At the r2SCAN level, Zr3Si5C8 [P3m1] shows an electron band mass of 0.32 m0.

At the PET-OMat-S (machine-learned potential) level, intermetallic Ta2CoZn [P4/mmm] shows an E_form of -0.04 eV atom⁻¹.

At the B3PW91 level, CdPb3Se4 (cadmium lead selenide) [I-42m] shows an average volume per atom of 37.5 A^3/atom.

At the PBEsol+DMFT level, intermetallic Mn2Au3 [I4/mmm] (biaxial ε_∥ = +1%, (001) plane) shows a largest lasting magnetic moment of any d shell in the paramagnetic regime of 3.845 μ_B and an instantaneous d-shell moment (maximum over sites) of 3.936 μ_B.

According to WC, Zr4TiC4 (zirconium titanium carbide) [I4/m] has a theoretical band gap of 0.00 eV.

According to PBEsol+DMFT, LaCuO3 (lanthanum copper oxide) [R-3c] has a largest lasting magnetic moment of any d shell in the paramagnetic regime of 0.109 μ_B, an instantaneous d-shell moment (maximum over sites) of 0.941 μ_B and a QP mass enhancement of 1.316.

According to optPBE-vdW, LuSr2O3F [P4/nmm] has an electron band mass of 0.43 m0.

According to rSCAN, intermetallic TaRhCoZn [I-4m2] (remark: doubtful: it includes the strain energy of another functional's geometry) has an E_form of -0.37 eV atom⁻¹.

At the r2SCAN level, Sr2Pd4ZnSi3 (strontium palladium zinc silicide) [P-4m2] shows a density of states within about 0.2 eV of the Fermi energy of 0.480 states/eV per atom.

At the r2SCAN level, Pd8Mn [I4/mmm] shows an aggregate shear-wave velocity V_S of 2.364 km/s and a Debye temperature Θ_D from the average sound velocity of 321.1 K.

According to PBEsol, BiInSe2 (bismuth indium selenide) [R-3m] has an elastic constant C44 of 38.67 GPa, a Hill-averaged Poisson ratio of 0.275, an isotropic aggregate V_P of 3.149 km/s, an aggregate shear-wave velocity V_S of 1.755 km/s and a Debye temperature Θ_D from the average sound velocity of 193.1 K.

According to PET-OMat-S (machine-learned potential), ordered In0.5Ga0.5As [Pmm2] (remark: doubtful: the cell is unstable against strain in DFT) has a B_0 of 58 GPa.